{"compound": "NbVOF5", "space_group": "I4mm", "method": "r2SCAN+U", "net spin moment [μB per atom]": 0.00}
{"compound": "Sr2Ta3O9", "space_group": "P4/mmm", "method": "DFT-r2SCAN", "formation enthalpy [eV per atom]": -3.24}
{"compound": "Ca2NI", "space_group": "P63/mmc, hexagonal", "method": "DFT-HSE06", "formation enthalpy [eV per atom]": -1.22}
{"compound": "Ag3Mo2F20", "space_group": "P4/m, tetragonal", "method": "r2SCAN+U", "mean atomic volume [Å3/atom]": 22.7}
{"compound": "FeI2F", "space_group": "P42/mmc, tetragonal", "method": "r2SCAN+rVV10", "net spin moment [μB per atom]": 0.00}
{"compound": "Ac2MgTiO6", "space_group": "R-3, rhombohedral", "method": "DFT-r2SCAN", "mean atomic volume [Å3/atom]": 12.7}
{"compound": "PbFCl-type BaHCl", "method": "G0W0 with the Bethe-Salpeter equation (from r2SCAN)", "calculated optical energy gap from BSE on top of G0W0 [eV]": 5.24, "G0W0-BSE energy of the first direct exciton [eV]": 5.24, "calculated binding energy of the exciton associated with the optical gap [eV]": 0.51}
{"compound": "Ba2TaIrSe6", "space_group": "Pnnm", "method": "r2SCAN+rVV10", "calculated Eg [eV]": 0.59}
{"compound": "Mg2PN3", "space_group": "Cmc21, orthorhombic", "method": "DFT-r2SCAN", "electronic dielectric permittivity εel (r2SCAN meta-GGA)": 3.97}
{"compound": "LiAuCl2", "space_group": "P42/mcm, tetragonal", "method": "DFT-r2SCAN", "net spin moment [μB per atom]": 0.00}
{"compound": "ZnMn3Te4", "space_group": "I-42m", "method": "DFT-HSE06", "calculated Eg^dir [eV]": 2.79}
{"compound": "NaY2NbO6", "space_group": "R3, rhombohedral", "method": "r2SCANh", "net spin moment [μB per atom]": 0.00}
{"compound": "SbAsTe3", "space_group": "P1, triclinic", "method": "r2SCAN+rVV10", "calculated Eg^dir [eV]": 0.12}
{"compound": "CaYAlO4", "space_group": "I4mm, tetragonal", "method": "DFT-r2SCAN", "theoretical density [g/cm^3]": 4.68, "energy relative to the most stable decomposition products [meV/atom]": 16, "energy of cohesion [eV per atom]": 6.52}
{"compound": "LaUIr2", "space_group": "R-3m, rhombohedral", "method": "DFT-PBE", "maximum magnetic moment on an individual atom [μ_B]": 1.08, "μ0M [T]": 0.14, "magnitude of the spin polarisation of the Fermi-level density of states [%]": 80, "magnetic energy difference ΔE = E_other − EFM (lowest-energy other order) [meV per magnetic atom]": 5}
{"compound": "VB", "space_group": "Pnma", "system": "no spin", "method": "DFT-r2SCAN", "bulk modulus [GPa]": 287}
{"compound": "NbMoO3Br5", "space_group": "P1, triclinic", "system": "no spin", "method": "vdW-DF3-opt2", "theoretical density [g/cm^3]": 4.19}
{"compound": "D019 Fe3Ga", "method": "PET-OMATPES scaled to r2SCAN, in a cluster expansion on structures that the potential relaxed and DFT didn't", "antisite fraction at 1000 K (MLIP cluster expansion scaled to DFT) [%]": 2.8, "onset temperature of the fully disordered phase (DFT-scaled ML-potential cluster expansion) [K]": 1322, "ordering energy ΔE_ord (CE of a machine-learned interatomic potential, with scaling to DFT) [meV/atom]": 73, "order–disorder transition temperature [K]": 1299}
{"compound": "MnIrPtZn", "space_group": "P4mm, tetragonal", "method": "DFT-r2SCAN", "net spin moment [μB per atom]": 0.00}
{"compound": "Na2Mn3O4", "space_group": "C2/m, monoclinic", "method": "r2SCAN+rVV10", "net spin moment [μB per atom]": 0.00}
{"compound": "rhombohedral La2Ni7", "method": "DFT-r2SCAN", "formation enthalpy [eV per atom]": -0.26, "measured": "La2Ni7 (P63/mmc): formation enthalpy = -216 kJ/mol, or -0.249 eV/atom"}
{"compound": "Ta2Ni2BP", "space_group": "P21/m, monoclinic", "method": "DFT-PBE", "mean atomic volume [Å3/atom]": 12.1}
{"compound": "MgMnBrCl3", "space_group": "Cc", "method": "r2SCAN+U+rVV10", "theoretical density [g/cm^3]": 3.22, "energy relative to the most stable decomposition products [meV/atom]": 40}
{"compound": "MnVO3", "space_group": "Cc, monoclinic", "method": "PBE+U", "formation enthalpy [eV per atom]": -2.26}
{"compound": "tetragonal Sr2FeMoO6", "space_group": "I4/m, tetragonal", "method": "DFT-PBE", "maximum magnetic moment on an individual atom [μ_B]": 3.53, "μ0M [T]": 0.37, "magnitude of the spin polarisation of the Fermi-level density of states [%]": 100, "magnetic energy difference ΔE = E_other − EFM (lowest-energy other order) [meV per magnetic atom]": 75, "measured": "saturation magnetisation = 0.25 T (298 K)"}
{"compound": "BaPt2Bi", "space_group": "P63/mmc, hexagonal", "method": "DFT-r2SCAN", "formation enthalpy [eV per atom]": -0.60}
{"compound": "LiMn8Ge3", "space_group": "Imm2", "method": "DFT-r2SCAN", "formation enthalpy [eV per atom]": -0.16}
{"compound": "LaPt2B", "space_group": "P6222, hexagonal", "method": "DFT-r2SCAN", "theoretical density [g/cm^3]": 12.63, "energy relative to the most stable decomposition products [meV/atom]": -14, "energy of cohesion [eV per atom]": 6.38, "DOS at EF [per eV per atom]": 0.26}
{"compound": "Ni5CuSiAs2", "space_group": "Amm2, orthorhombic", "method": "DFT-r2SCAN", "shear modulus [GPa]": 36, "Young's modulus of elasticity [GPa]": 100}
{"compound": "BaAuBO3", "space_group": "P21/m, monoclinic", "method": "DFT-r2SCAN", "net spin moment [μB per atom]": 0.00}
{"compound": "Ca2CrTaO6", "space_group": "P21/c, monoclinic", "method": "r2SCAN+U", "formation enthalpy [eV per atom]": -3.20}
{"compound": "Ba5PHF8", "space_group": "P4mm, tetragonal", "method": "derived from G0W0@HSE06", "G0W0 correction to the HSE06 band gap [eV]": 1.23}